DFT results

amorphous InGaZnO4 of low density (4.75 g/cm³), O atom (neighbours Zn at 1.98 Å (which has 4 O), In at 2.10 Å (4 O), Zn at 2.11 Å (4 O), In at 2.17 Å (5 O); 2.49 Å from the defect) at an O vacancy (charge +2; the missing O was bonded to 1 In, 1 Ga and 1 Zn; nearest metals Ga at 2.1 Å, In at 2.5 Å, Zn at 2.5 Å, In at 3.3 Å and Ga at 3.4 Å) / LAK ΔSCF on r2SCAN geometries (remark: not checked against measurements; a learned potential made the glass; without the cell's charged background, about 0.2 eV higher per unit of positive charge) / O 1s BE shift vs. mean O BE of the defect-free film: 0.52 eV